First-principles data

formula; symmetry; system; functional; remark; result
B7AlN4P4; P3m1; -; vdW-DF3-opt2; -; average DOS within approximately ±0.4 eV of the Fermi level 0.028 states/eV per atom
Ta2NbVS8 (tantalum niobium vanadium sulfide); Pmm2; -; HSE06+D3(BJ); doubtful: the cell isn't fully relaxed; "average DOS within approximately ±0.4 eV of the Fermi level 0.155 states/eV per atom; spin polarisation of the electronic states near the Fermi level -52.91 %; maximum local spin moment 1.461 μB"
Sn2GeSi9; P3m1; +2.4% uniaxial strain along [0001], other dimensions held; r2SCAN-L; -; "average DOS within approximately ±0.4 eV of the Fermi level 0.127 states/eV per atom; E_strained − E_unstrained 7.324 meV per atom; stress along the uniaxial loading direction (positive for tension) 4.200 GPa"
NbAl intermetallic; Pnma; -; r2SCAN-L; -; average DOS within approximately ±0.4 eV of the Fermi level 0.558 states/eV per atom
B5AlN4As2; P3m1; -; WC; -; average DOS within approximately ±0.4 eV of the Fermi level 0.098 states/eV per atom
TaAu4; I4/mmm; -; DFT-LDA; -; average DOS within approximately ±0.4 eV of the Fermi level 0.445 states/eV per atom
Ti2NiPd5 intermetallic; I4/mmm; -; r2SCAN meta-GGA; -; "average DOS within approximately ±0.4 eV of the Fermi level 0.806 states/eV per atom; Γ-point frequency of the computational cell's topmost phonon branch 259.8 cm^-1; E_mix (ref. TiNi3 and TiPd3, both Pm-3m) 32.23 meV per atom"
SbGaAlAs3; C222_1; -; DFT (PBEsol); -; average DOS within approximately ±0.4 eV of the Fermi level 0.303 states/eV per atom